Calculations on the V adatom on (101)-oriented D022 Al3V with an outermost layer of Al (unreconstructed surface, lowest-energy termination) with PBEsol + transition-state theory with r2SCAN vibrations (remark: the same calculation in r2SCAN missed its lab check on pure metals' adatoms; its lowest form is V on Al's site plus Al adatom; a lower path may exist; uses lower magnetic states in which it wasn't relaxed; this ideal face wouldn't be stable in equilibrium) yield a log10 of the defect's own diffusion coefficient in cm²/s at 300 °C (across [010]) of -23.5, a log10 of the surface mass-transport diffusivity δD in cm³/s at 100 °C (across [010], stoichiometric crystal) of -46.9, a log10 of the surface mass-transport diffusivity δD in cm³/s at 300 °C (across [010], stoichiometric crystal) of -33.6 and a log10 of the surface mass-transport diffusivity δD in cm³/s at 400 °C (across [010], stoichiometric crystal) of -30.0.

With r2SCAN + transition-state theory with r2SCAN vibrations, we obtain for the Ta adatom on (101)-oriented D022 Al3Ta with an outermost layer of Al (unreconstructed surface, lowest-energy termination) (remark: this method missed its lab check on pure metals' adatoms; its lowest form is Ta on Al's site plus Al adatom; a lower path may exist; this ideal face wouldn't be stable in equilibrium) a log10 of the defect's own diffusion coefficient in cm²/s at 300 °C (along [010]) of -16.8, a log10 of the surface mass-transport diffusivity δD in cm³/s at 100 °C (along [010], stoichiometric crystal) of -34.8, a log10 of the surface mass-transport diffusivity δD in cm³/s at 300 °C (along [010], stoichiometric crystal) of -26.5 and a log10 of the surface mass-transport diffusivity δD in cm³/s at 400 °C (along [010], stoichiometric crystal) of -24.2.

With r2SCAN + transition-state theory with r2SCAN vibrations, we obtain for paired Pt and Si vacancies in Pt2Si [I4/mmm, #139] (remark: this method missed its lab check on diffusion in compounds) a log10 of the defect's own diffusion coefficient in cm²/s at 300 °C (in the basal plane) of -12.0.

With PBEsol + transition-state theory with r2SCAN vibrations, we obtain for V_Rh on RhSi(001) (MnP prototype, Si termination) (unreconstructed surface, lowest-energy termination) (remark: the same calculation in r2SCAN missed its lab check on pure metals' adatoms; a lower path may exist; may depend on the cell's size; this ideal face wouldn't be stable in equilibrium) a log10 of the defect's own diffusion coefficient in cm²/s at 300 °C (along [010]) of -10.3.